With PBE, we obtain for tetragonal MnCeGe in P4/nmm, no. 129 a volume of 21 Å³/atom. Calculations on ScB3O6 in P63/m with r²SCAN yield an energy of formation of -2.8 eV/atom.